Simulation summary

Formula & Space group & Case & Functional & Remark & Result \\
\hline
dissociative electron attachment to gas-phase MoO$_2$Br yielding Br⁻ and MoO$_2$ & - & - & ωB97M-V//ωB97X-D3(BJ) & not checked against measurements & thermochemical threshold at 0 K 0.59 eV \\
cleavage of the Ge–O bond by aqueous H$_2$PO$_4$⁻ in the Ge(OH)$_3$-OGe(OH)$_3$ cluster model of GeO$_2$ & - & with 3 extra explicit water molecules and 1 M etchant, via an associative route & r2SCAN-D4/SMD//B3LYP-D4 & this method missed its lab check; in ωB97M-V/SMD it lies below a neighboring minimum, so is no barrier from that side & Gibbs energy ΔG of the Ge–O bond-breaking transition state TS3 at 25 °C referenced to infinitely separated reactants 7.8 kJ mol⁻¹ \\
HfO$_2$ & No. 29 & oxygen–hafnium divacancy, ground-state structure at each charge state q & r²SCAN & the supercell may bias an open shell's anisotropy; not checked against measurements & dE_f/dε_∥ ((001) biaxial strain, tension positive, charge state -3, E$_F$ = E$_{VBM}$) -62 meV/%; dE_f/dε (uniaxial stress ∥ [100], tensile ε > 0, q = -3, E$_F$ = E$_{VBM}$) 33 meV/% \\
CH$_3$CHCHCH$_2$ on Ru(0001) & - & - & optB88-vdW//rev-vdW-DF2 & the same calculation in rev-vdW-DF2 missed its lab check & reaction energy of formation from gaseous CH$_4$ and gaseous H$_2$ 2.17 eV \\
amorphous In-Ga mixed oxide with a molar In-to-Ga ratio of 1:2 & - & O atom (of a hydroxyl; neighbours Ga at 2.08 Å (which has 6 O), Ga at 2.09 Å (6 O), In at 2.26 Å (4 O); H at 0.969 Å; 0.97 Å from the defect) at interstitial H (charge -1; as a hydroxyl; nearest metals Ga at 2.3 Å, Ga at 2.5 Å, In at 2.7 Å, Ga at 2.9 Å and In at 3.1 Å) & r2SCAN ΔSCF & a learned potential made the glass; metals trap two of the electrons, and in HSE06 such forms are almost never as stable as charge +1; without the cell's charged background, about 0.2 eV higher per unit of positive charge & O 1s core-level shift (CLS) from the mean O binding energy in the pristine film 1.68 eV \\
InGaZnO4 (R3m) with Se on 6.25% of the O sites (3.1×10²¹ cm⁻³) & - & crystal with Ga and Zn in separate layers, periodic array of neutral dopants, site beside 1 Ga and 3 Zn, at the undoped r2SCAN lattice, site symmetry 3m, no spin-orbit coupling & r²SCAN & not checked against measurements; another form is close in energy, and other methods may prefer it; the valence band edge is ill-defined & computed mean energy of the Se p level in the gap (above the valence band edge) 0.22 eV; computed bottom of the Se p level in the gap (above the valence band edge) -0.30 eV; computed top of the Se p level in the gap (above the valence band edge) 0.69 eV; Se p gap-state occupancy 100 %; share on Se of the Se p level in the gap 31 % \\
electron-induced heterolysis Ge(SH)$_3$ → Ge(SH)$_2$⁺ + SH⁻ in the gas phase & - & - & PBE0-D3(BJ)//ωB97X-D3(BJ) & not checked against measurements & thermochemical threshold at 0 K 8.12 eV \\
a-SiO$_2$ with a surface OH coverage of 4.1 per nm² & - & reaction C5H9O2* + H2 → tBuCOOH + H* at a full inhibitor layer of pivalic acid (bound by tBuCOOH + OH* → C5H9O2* + H2O; 2.8 per nm²), cell footprint 1.45 nm² & HSE06-D3(BJ)//r2SCAN+rVV10 & r2SCAN+rVV10 missed its lab check on layers' densities and losses; one patch of a glass that a learned potential made; the slab has a lower form & energy barrier with respect to the adsorbed state 1.90 eV; transition-state energy relative to the separated reactants 1.77 eV; ΔE, separated reactants → adsorbed products 0.46 eV; reaction energy including product desorption, relative to the separated reactants 1.02 eV; energy required to desorb the gaseous product 0.56 eV \\
third intermediate in the aqueous cleavage of the Si-O bond of Si(OH)3-OSi(OH)3 (a cluster model of SiO2) by HF with H3O⁺ & - & 3 further explicit waters, etchant at 1 mol/L, its parts already together, associative path; at this point: adduct & ωB97M-V/SMD//B3LYP-D4 & - & Si-O WBO (bond to leaving group) 0.31; intrinsic atomic orbital partial charge on the central silicon atom 1.95 e; leaving O atom charge (IAO) -0.85 e; Wiberg bond index of the newly formed Si–F bond 0.55 \\
interstitial hydrogen in amorphous InGaZnO$_4$ quenched at 270 K/ps & - & site-averaged & DD-PBE0 + transition-state theory with r2SCAN prefactors & a learned potential made the glass; not checked against measurements; only 14 of 32 sites gave a value; in r2SCAN it would probably ionise first at some sites; a larger cell would probably lower r2SCAN's barrier at some sites & log10(k/s⁻¹) for the lowest-barrier M–H → hydroxyl conversion at 100 °C, q = -1 -0.7; log10(k/s⁻¹) for the lowest-barrier M–H → hydroxyl conversion at 250 °C, q = -1 3.3; log10(k/s⁻¹) for the lowest-barrier M–H → hydroxyl conversion at 400 °C, q = -1 5.6 \\
gas-phase reaction Ti(MeCp)Me3 → Ti(MeCp)Me2 + Me & - & - & ωB97M(2)//PBE0-D3(BJ) & - & bond dissociation enthalpy at 298 K 243.0 kJ mol⁻¹ \\
BN & No. 216 & interstitial aluminum atom, q = +3, without phonon-carrier scattering & PBEsol (partly with r2SCAN force constants) + T-matrix and Boltzmann transport & the same calculation in r2SCAN missed its lab check on dopants that give free carriers; the defect's scattering is probably a little low & defect concentration n$_d$ that lowers κ$_L$ by 10% at 300 K 2.4e+18 cm⁻³; defect concentration n$_d$ that lowers κ$_L$ by 50% at 300 K 3.6e+19 cm⁻³ \\
B at the Σ9 (114)[1-10] symmetric tilt boundary in body-centred cubic Mo & - & 1.19 solute atoms/nm² & RPBE & the same calculation in r2SCAN missed its lab check & solute segregation energy from its most stable site in bulk Mo to the most favourable segregation site (negative for exothermic segregation) -3.19 eV \\
GaN & - & arsenic at the gallium position, charge +1, spin 1/2, about C3v symmetry, nucleus: N with 3 Ga at 1.93 Å and 1 As at 2.16 Å, with the most spin & DD-PBE0 on HSE06 geometries & this charge is never the stable one & a$_{iso}$(¹⁴N) 98.2 MHz; ¹⁴N dipolar HFCC A$_{dip}$ (A∥ = A$_{iso}$ + 2A_dip) 16.8 MHz; ¹⁴N nuclear quadrupole coupling constant 1.05 MHz; local spin population from Voronoi analysis 0.338 electrons \\
amorphous In2O3 & - & O atom (bonded to 4 In at 2.12 to 2.30 Å), defect-free, quenched sample 3 & r2SCAN with semicore states & such values missed their lab check; a learned potential made the glass & ¹⁷O C_Q -1.75 MHz \\
regular Si-Si bond near the SiO$_2$/Si$_{0.5}$Ge$_{0.5}$(001) interface with Si$_{0.5}$Ge$_{0.5}$ strained to Si & - & 1.6 Å into the Si0.5Ge0.5 from interface 1, total charge 0, reaction: Si-Si + H2 → Si-H + H-Si & RPBE & one path at one site in one model; the reactants have a lower arrangement; not checked against measurements & initial-state energy relative to the isolated neutral site and gas-phase H$_2$ 1.07 eV \\
HfSi2 & Cmcm & randomly placed Si vacancies, 5.9 per 100 lattice sites, or 9% of the Si sites & r2SCAN on PBEsol geometries & - & approximate percentage of the projected density of states at E$_F$ on Hf atoms 74 %; approximate percentage of the projected density of states at E$_F$ on Si atoms 26 % \\
Si$_3$N$_4$/GaN structure with polar interfaces & - & N atom (bonded to 4 Si at 1.72 to 1.92 Å; 3.6 Å into the amorphous Si3N4 from the interface at the N face (000-1) of GaN) in a stack & HSE06 ΔSCF & atoms' shifts narrowly missed their lab check; one small model of the interface; includes this model's interface dipole & core-level shift (CLS) of N 1s from its mean binding energy at interior sites of the GaN 0.36 eV \\
beta-Si3N4 & P63/m & P on Si's site, charge -2, spin 1/2, about C1 symmetry, nucleus: Si with 4 N at 1.72 to 1.75 Å, 2.89 Å from the atom with the most spin, mean of 2 alike & DD-PBE0 on HSE06 geometries & this charge is never the stable one & local spin population from Voronoi analysis 0.012 electrons \\
K (single atom) / free-standing 1L h-BN with one V_N & - & - & r2SCAN+rVV10 & this method missed its lab check & E$_{bind}$ at the most favourable binding site, free-atom reference, positive when bound 1.19 eV; E$_{TS}$ (through-sheet penetration, free atom = 0) 6.48 eV; ΔE at the most stable site vs. bulk K -0.27 eV; energy at the through-sheet saddle point with respect to bulk potassium 7.40 eV; energy at the global minimum site vs. adatom on the pristine sheet -0.99 eV; energy relative to an adatom on the pristine sheet at the transition state for passing through 6.67 eV \\
amorphous InGaZnO_x (In/Ga/Zn molar ratio 1/4/1) & - & H atom (neighbours Zn at 1.70 Å (which has 3 O), In at 2.04 Å (4 O); nearest O at 2.66 and 2.71 Å) at an O vacancy holding one H (charge 0; as H on metal; the missing O was bonded to 1 In, 1 Ga and 1 Zn; nearest metals Ga at 1.7 Å, In at 1.8 Å, Zn at 2.1 Å, Ga at 3.5 Å and Zn at 3.6 Å) & HSE06 on r2SCAN geometries & not checked against measurements; a learned potential made the glass; it may ionize in a larger cell; this form is never the stable one in HSE06 & ¹H a$_{iso}$ 282 MHz; ¹H A-tensor principal value (smallest by absolute value) 277 MHz; ¹H hyperfine coupling tensor principal component (intermediate in magnitude) 279 MHz; principal ¹H hyperfine coupling constant of greatest magnitude 290 MHz \\
elementary step MoOCl$_4$* → MoOCl$_3$* + Cl* on Si-terminated MoSi$_2$(10-11) (hexagonal phase) & - & - & harmonic transition-state theory on rev-vdW-DF2 & this method missed its lab check on barriers; it probably has a faster way to split & lg(k$_{fwd}$/s⁻¹) at 200 °C 11.7; lg(k$_{fwd}$/s⁻¹) at 300 °C 11.9; lg(k$_{fwd}$/s⁻¹) at 400 °C 12.1; 300 °C reverse rate constant per site at unit coverages, log10(k/s⁻¹) 4.1; base-10 logarithm of the reactive sticking coefficient at 300 °C 0.0 \\
unsupported (111) nanosheet comprising 5 cationic layers of orthorhombic Pca21-ZrO$_2$ & - & bulk P along [001], H$_2$O surface density of 5 per 46 Å² on each of the two faces & r2SCAN+rVV10 & this method missed its lab check; includes the effect of the field from its faces' net charge & adsorption energy per H$_2$O relative to the bare film (negative if favorable) -1.157 eV \\
amorphous InGaZnO_x (In/Ga/Zn molar ratio 3/2/1) & - & O atom (bonded to 4 In; 3.91 Å from the defect) at an O vacancy (charge 0; the missing O was bonded to 2 In and 2 Ga; nearest metals In at 2.1 Å, In at 2.1 Å, Ga at 2.1 Å, Ga at 2.4 Å and In at 3.5 Å) & LAK on r2SCAN geometries & such values missed their lab check; a learned potential made the glass & ¹⁷O C_Q 1.88 MHz \\
amorphous InGaZnO_x (In/Ga/Zn molar ratio 4/2/3) & - & O atom (bonded to 2 In, 1 Ga and 1 Zn; 2.67 Å from the defect) at interstitial H (charge -1; as H on metal; nearest metals In at 1.8 Å, In at 2.2 Å, Zn at 2.4 Å, In at 2.5 Å and In at 3.1 Å) & r²SCAN & such values missed their lab check; a learned potential made the glass; usually not the lowest form at this charge & ¹⁷O C_Q -2.61 MHz; EFG asymmetry parameter η 0.15 \\
bare Si(100), with buckled dimers (p(2×2)) & - & C atom (bonded to 3 H and Si; one of 3 alike) of intact adsorbed SiMe3(NMe2), coverage 0.85 per nm² & r2SCAN ΔSCF on r2SCAN+rVV10 geometries & not checked against measurements & C 1s core-level shift (CLS) from the C site with 3 H and one Si as nearest neighbors in an isolated DMATMS molecule -0.01 eV; C 1s XPS binding energy shift due to initial-state effects, relative to C attached to 3 H and Si in N-(trimethylsilyl)dimethylamine (TMSDMA) vapor 1.64 eV; final-state contribution to the C 1s core-level shift relative to C bonded to 3 H and Si in gas-phase SiMe3(NMe2) -1.65 eV \\
an O vacancy in amorphous Ga-Zn oxide (Ga:Zn = 5:1) & - & 174-atom sample no. 3, Fermi level at the conduction band minimum, against ½O2 & r²SCAN & a learned potential made the glass; not checked against measurements & formation energy of the most favorable site in the 0 charge state 2.76 eV \\
gas-phase negative ion formation via e⁻ + RuHF3 → RuF3⁻ + H & - & - & PBE0-D3(BJ)//ωB97X-D3(BJ) & not checked against measurements; a ground state's spin is unsure & thermochemical threshold at 0 K -0.65 eV \\
interstitial H in amorphous In-Ga-Zn oxide (In:Ga:Zn = 1:1:4) & - & mean over samples, Fermi level at the conduction band minimum, against ½H2 & DD-PBE0 & a learned potential made the glass; not checked against measurements & formation energy of the most favorable site in the +1 charge state -0.62 eV; lowest formation energy over sites at charge -1, considering only hydride configurations at -1 0.19 eV \\
monoclinic (P21/c) ZrO2 with La on 6.25% of the cation sites, Gd on 6.25% of the cation sites and compensating vacancies on 3.12% of the O sites & - & stress-free, one quasi-random Zr28La2Gd2O62 cell & r2SCAN+rVV10 & - & orientationally averaged static dielectric constant, clamped cell 20.7; minimum principal static dielectric constant (clamped, constant strain) 17.6; second-largest principal static permittivity at constant strain 21.3; highest principal static relative permittivity at constant strain 23.1 \\
bare Rh(111) slab & - & C atom (in C5H5Mg; bonded to H, 2 C and Mg; one of 5 alike) of reacted MgCp2 (split into C5H5Mg (on Rh) and C5H5 (on Rh)), areal coverage of 1.01 per square nanometer & PBEsol ΔSCF on r2SCAN+rVV10 geometries & not checked against measurements; other products may be lower; a charge-transfer final state, so the main line may lie higher & core-level C 1s binding-energy shift (relative to C bonded to H, 2 C and Mg in gaseous MgCp2, after adding the adsorbate-free surface's work function) -0.62 eV \\
25% Zr-substituted polar orthorhombic HfO$_2$ (Pca21) with layer-by-layer dopant filling of adjacent cation planes normal to a & - & stress-free Hf$_{24}$Zr$_8$O$_{64}$ supercell, uniform ferroelectric switching through the tetragonal phase & r2SCAN+rVV10 & this method missed its lab check; real films switch at far lower fields & forward intrinsic coercive field (maximum-slope estimate from the switching path) 17.3 MV/cm; intrinsic E$_c$ from the steepest slope of the path (backward) 17.1 MV/cm \\